First-principles data

Calculations on the etch step *YF2 + *O + HF(g) + HF(g) → *YF2-F + *O-H + HF(g) (HF splitting its H-F bond over YF2 and O, with a second HF as the proton's relay) on fluorinated bixbyite Y2O3(111), with 9.3 F per nm² (at a site with one Y that starts bonded to O at 2.20, O at 2.22, O at 2.28, O at 2.33, F at 2.29 and F at 2.38 Å, 1.94 nm² cell) with r²SCAN+rVV10 (remark: the surface has many forms, and lower ones may exist) yield a length of the new Y-F bond in the product of 2.09 Å and a length of the new O-H bond in the product of 0.99 Å.